DFT results

## H in an interstitial site at the Si-terminated 3C-SiC(111)/Si-terminated CoSi2(111) coincidence boundary, interfacial solute density of one atom per 1.10 nm², 9:13 surface cells in coincidence at 13.9°, SiC side strained by 1.5% and 1.5%
RPBE results
remark: not checked against measurements; an idealized interface, with no sites tried inside the SiC
interstitial segregation energy from bulk CoSi2 at the lowest-energy segregation site (negative if exothermic): -1.05 eV

## pristine (110) facet of W, ordered monolayer of the amine C8H19N (R-NH2 → RNH2*, R = octyl), 4.04 molecules per square nanometre, with 2 in the computational cell
r2SCAN+rVV10 on rev-vdW-DF2 geometries results
remark: this kind of calculation missed its lab check; such changes were mostly too negative
work function change upon coating: -2.87 eV

## adsorbate-free Si(100) with p(2×2) dimer buckling, reaction BCl3 → BCl2* + Cl*, A = 1.18 nm², P = 10 Pa
transition-state theory on optB88-vdW//r2SCAN+rVV10 results
remark: r2SCAN+rVV10 missed its lab check on sticking probabilities; no saddle was found; the product can fall back, so it assumes a further step that takes 1 s
log10 of the net turnover frequency in s⁻¹ at 150 °C, neglecting competing reactions: 4.4
log10 of the net turnover frequency in s⁻¹ at 250 °C, neglecting competing reactions: 4.3
log10 of the net turnover frequency in s⁻¹ at 350 °C, neglecting competing reactions: 4.3
log10 of the net turnover frequency in s⁻¹ at 450 °C, neglecting competing reactions: 3.4

## OH adsorbed on bare Cu(100), coverage 0.99 per nm², intact
rev-vdW-DF2 results
remark: the same calculation in r2SCAN+rVV10 missed its lab check
E_slab+ads − E_slab − E_ads,free: -3.33 eV

## Sn-doped monoclinic HfO2 (P21/c) with 6.25% of cation sites substituted, in-plane lattice fixed to the polar phase's (111) plane at -2% biaxial strain, most stable orientation of this phase, one Hf30Sn2O64 special quasirandom structure
r2SCAN+rVV10 results
remark: the monoclinic phase is strongly distorted
CN_eff(Sn): 5.9
mean bond length around Sn: 2.061 angstrom
CN_eff(Hf): 6.4
mean bond length around Hf: 2.107 angstrom
CN_eff(O): 3.3
mean bond length around O: 2.108 angstrom

## gas-phase reaction e + SbBr → Sb⁺ + Br + 2e
B2GP-PLYP-D3(BJ)//ωB97X-D3(BJ) results
remark: not checked against measurements; an atom's spin-orbit lowering may be too small
thermodynamic energy threshold E_thr at 0 K: 11.22 eV

## gas-phase dissociation BCl2(NMe3)⁺ → BCl(NMe3)⁺ + Cl
ωB97M-V//ωB97X-D3(BJ) results
remark: not checked against measurements
D(0 K): 5.33 eV

## neutral Al atom interacting with a neutral In atom in vacuum, lowest state found, E_int/Vnn, with Vnn the nuclear repulsion energy
scalar-relativistic r2SCAN results
remark: not checked against measurements
screening function of the repulsive pair potential at 1.1 Å: 0.00818
screening function of the repulsive pair potential at 1.2 Å: 0.00585
screening function of the repulsive pair potential at 1.3 Å: 0.00424
screening function of the repulsive pair potential at 1.4 Å: 0.00309
screening function of the repulsive pair potential at 1.5 Å: 0.00224
screening function of the repulsive pair potential at 1.6 Å: 0.00159